crystal, symmetry, case, functional, result
monoclinic CaCu2Sn2, No. 12, -, HSEsol+SOC, density of states within about 0.2 eV of the Fermi level 0.271 states/eV per atom
monoclinic W2MoC3, No. 8, -, DFT (r2SCAN), "density of states within about 0.2 eV of the Fermi level 0.161 states/eV per atom; Drude plasma energy (mean over directions) 3.482 eV; resistivity times mean free path, ρλ (mean over directions) 23.15 10⁻¹⁶ Ω m²"
orthorhombic ordered PbSi0.5Ge1.5, No. 44, constrained to the Sn2SiGe3 lattice, rev-vdW-DF2, density of states within about 0.2 eV of the Fermi level 0.167 states/eV per atom
trigonal Pt2Al3, No. 164, -, DFT (LDA), density of states within about 0.2 eV of the Fermi level 0.174 states/eV per atom